Simulation summary

the reaction Ru(dmbd)(CO)3* → Ru(CO)3* + dmbd* on Ru(0001) precovered with 7.5 H per nm², 1.59 nm² cell, dmbd: 2,3-dimethylbutadiene by RPBE//rev-vdW-DF2 (remark: DFT didn't follow the whole path) → energy of the transition state relative to the gas-phase reactant 0.72 eV